r2SCAN+rVV10//rev-vdW-DF2 gives CHCC adsorbed on Rh(211) (remark: the same calculation in rev-vdW-DF2 missed its lab check; the slab's lower magnetic state isn't used) a ΔE_form (ref. CH4(g) and H2(g)) of 3.64 eV.
HSE06 on r2SCAN+rVV10 geometries predicts that non-polar orthorhombic (Pbcn) HfO2 with Si on 6.25% of the cation sites, with the dopants filling adjacent cation planes in turn, normal to the polar phase's c axis (Hf30Si2O64 supercell, zero stress) (remark: not checked against measurements) has a top of the occupied states relative to that of the polar Pca2_1 phase, anion-aligned of -0.10 eV and a CBO with respect to the polar Pca21 phase, aligned at the anions of -0.11 eV.